DFT results

## gaseous BaF⁻, singlet, anion of: barium monofluoride
ωB97X-D3(BJ) results
interatomic distance d(Ba-F): 2.228 Å

## gaseous BaF2⁻, doublet, anion of: barium difluoride
ωB97X-D3(BJ) results
Ba(center)–F(ligand) distance: 2.283 Å
angle between two Ba–F bonds: 113 °